CoIrNbZn (F-43m) by r2SCAN -> ε1 at 633 nm 16, imaginary permittivity ε″ at 633 nm 23
Au3Sr2Zn5 (Ibam) by r2SCAN -> ε1 at 633 nm -15, imaginary permittivity ε″ at 633 nm 15
MoV4W5 (P4/mmm) by r2SCAN -> ε1 at 633 nm -0.54, imaginary permittivity ε″ at 633 nm 25
Rh3ScSn2 (P-3m1) by r2SCAN -> ε1 at 633 nm 5.8, imaginary permittivity ε″ at 633 nm 14
AgAu4Ba2In3 (P-4m2) by r2SCAN -> ε1 at 633 nm -9.6, imaginary permittivity ε″ at 633 nm 15
AsLa4S3 (Pm-3m) by r2SCAN+rVV10 -> ε1 at 633 nm 0.81, imaginary permittivity ε″ at 633 nm 1.9
Al3HfNiRh2Zr2 (Amm2) by r2SCAN -> ε1 at 633 nm 6.3, imaginary permittivity ε″ at 633 nm 26
La2NS (R-3m) by r2SCAN -> ε1 at 633 nm 0.99, imaginary permittivity ε″ at 633 nm 1.1
TaW7 (R-3m) by r2SCAN -> ε1 at 633 nm 0.46, imaginary permittivity ε″ at 633 nm 25
CaSc3Zn4 (P4/mmm) by r2SCAN -> ε1 at 633 nm 0.66, imaginary permittivity ε″ at 633 nm 15
B2Ni7Sc3 (P63/mmc) by r2SCAN -> ε1 at 633 nm -6.8, imaginary permittivity ε″ at 633 nm 22
ScWIr6 (P4/mmm) by r2SCAN -> ε1 at 633 nm 18, imaginary permittivity ε″ at 633 nm 37
CuTe (P4/nmm) by r2SCAN+rVV10 -> ε1 at 633 nm -6.8, imaginary permittivity ε″ at 633 nm 4.5
Ag2Ba3In4 (C2/m) by r2SCAN -> ε1 at 633 nm -4.6, imaginary permittivity ε″ at 633 nm 15
La2TaIr4Si3 (P-4m2) by r2SCAN -> ε1 at 633 nm 7.6, imaginary permittivity ε″ at 633 nm 13
Ge3La2Mg6 (P-62m) by r2SCAN -> ε1 at 633 nm 2.5, imaginary permittivity ε″ at 633 nm 37
AgAl2Co (P4/mmm) by r2SCAN -> ε1 at 633 nm 2.0, imaginary permittivity ε″ at 633 nm 16
HfRhTi (P4/nmm) by r2SCAN -> ε1 at 633 nm 0.38, imaginary permittivity ε″ at 633 nm 31
FePd (Pmma) by r2SCAN -> ε1 at 633 nm -4.5, imaginary permittivity ε″ at 633 nm 23
CuPd6W (P4/mmm) by r2SCAN -> ε1 at 633 nm -7.7, imaginary permittivity ε″ at 633 nm 50
NbV8W3 (P3m1) by r2SCAN -> ε1 at 633 nm 8.5, imaginary permittivity ε″ at 633 nm 37
CrNiSb2 (P-3m1) by r2SCAN -> ε1 at 633 nm -1.8, imaginary permittivity ε″ at 633 nm 19
AlBi2Sc6 (P-62m) by r2SCAN -> ε1 at 633 nm 1.1, imaginary permittivity ε″ at 633 nm 17
Pt4YZn (F-43m) by r2SCAN -> ε1 at 633 nm 2.7, imaginary permittivity ε″ at 633 nm 24
CuRh4Zr3 (Pmmm) by r2SCAN -> ε1 at 633 nm 9.3, imaginary permittivity ε″ at 633 nm 23
Sb2Sr (Pnma) by r2SCAN+rVV10 -> ε1 at 633 nm 13, imaginary permittivity ε″ at 633 nm 18
Co3CuTi4 (Pmmm) by r2SCAN -> ε1 at 633 nm 8.8, imaginary permittivity ε″ at 633 nm 16
BaPd2Si4 (I4/mmm) by r2SCAN -> ε1 at 633 nm -8.6, imaginary permittivity ε″ at 633 nm 14
Ca2Pd4Si3Zn (P-4m2) by r2SCAN -> ε1 at 633 nm -11, imaginary permittivity ε″ at 633 nm 12
In4La2Mg3 (Cmce) by r2SCAN -> ε1 at 633 nm -8.5, imaginary permittivity ε″ at 633 nm 22
Al3GaIr2 (Pmc21) by r2SCAN -> ε1 at 633 nm 8.9, imaginary permittivity ε″ at 633 nm 11
Ca2Ga4Pd3Pt (P-4m2) by r2SCAN -> ε1 at 633 nm -15, imaginary permittivity ε″ at 633 nm 13